Calculations on the (10-10) surface of InGeO3 in P-31m (film thickness 4.6 Å) with PBEsol yield an electron affinity of 4.35 eV.

Calculations on the (110) surface of RbPS3 in Immm (21.4 Å film) with r²SCAN yield an electron affinity of 3.20 eV.

With v2-sregTM, we obtain for the (010) surface of SrS3 in Aea2 (film thickness 12.1 Å) an electron affinity of 3.58 eV.

With r²SCAN, we obtain for the (001) surface of Cs2MgCl4 in I4/mmm (film thickness 8.4 Å) an electron affinity of 0.48 eV.

Experiment gives TiO2 (phase not stated) an electron affinity of 4.1 eV. With HSEsol, we obtain for the (001) surface of TiO2 in Pnma (film thickness 18.1 Å) an electron affinity of 3.57 eV.

With HSE06, we obtain for the (010) surface of AuBiO2 in P2_1/m (film thickness 10.9 Å) an electron affinity of 3.14 eV.

Calculations on the (001) surface of scheelite-type BaWO4 in I4_1/a (film thickness 6.3 Å) with LDA yield an electron affinity of 2.55 eV.

Calculations on an isolated sheet of ZrSn2S4Se2 in C2/m (1 monolayer) with HISS yield an electron affinity of 5.44 eV.

With TM, we obtain for the (010) surface of LuBiO4 in C2/c (10.9 Å film) an electron affinity of 5.95 eV.

With HSE06, we obtain for the (010) surface of Ag2HgSiS3Te in Cm (7.9 Å film) an electron affinity of 4.06 eV.

With SCAN+rVV10, we obtain for the (100) surface of In2AlPAs2 in I-4m2 (film thickness 8.3 Å) an electron affinity of 3.94 eV.

Calculations on a sheet of Y2GeCl2 with r²SCAN yield an electron affinity of 4.04 eV.

With HSE06, we obtain for an isolated sheet of InGa5Te3Se3 (remark: doubtful) an electron affinity of 3.36 eV.

With r2SCAN+D3(BJ), we obtain for an isolated sheet of Pt3TeS4Se in R3 (2L) (remark: doubtful) an electron affinity of 4.11 eV.

With BEEF-vdW, we obtain for the (100) surface of CaYSe2F in P4/nmm (film thickness 7.9 Å) an electron affinity of 3.95 eV.

With r²SCAN, we obtain for the (010) surface of K3Na2I5 in Immm (film thickness 3.4 Å) an electron affinity of 1.36 eV.

With r2SCAN+D3(BJ), we obtain for an isolated sheet of TiSn2Pt2Se10 in C2/m (2L) an electron affinity of 5.44 eV.

Calculations on a sheet of SbAsTe3 in Pnma (3 layers) with r2SCAN+D3(BJ) yield an electron affinity of 4.17 eV.

Calculations on a sheet of AlCl3 in R-3 (4 layers) with rVV10 yield an electron affinity of 2.82 eV.

With r²SCAN, we obtain for a (110) surface slab of CaSnO3 (approximately 12 Å thick, indexed in the ordered unit cell, with Sr on the outermost Ca sites) (remark: doubtful: the cells may differ in a second way, such as a distortion that only some of them made, so their differences needn't come from the stated change) an electron affinity of 2.73 eV.

Calculations on an isolated sheet of BiSbSe3 in Pmn2_1 (2L) with HSEsol yield an electron affinity of 4.40 eV.

Calculations on an isolated sheet of InSe2 in C2/m (2L) with HSE03 yield an electron affinity of 4.98 eV.

Calculations on the (110) surface of Sr2CaBN3 in P4/mmm (13.0 Å film) with HSE06 yield an electron affinity of 1.31 eV.

Calculations on the (001) surface of TiSnS4 in P2_1/c (film thickness 6.1 Å) with HSE06 (remark: doubtful: the cells may differ in a second way, such as a distortion that only some of them made, so their differences needn't come from the stated change) yield an electron affinity of 4.07 eV.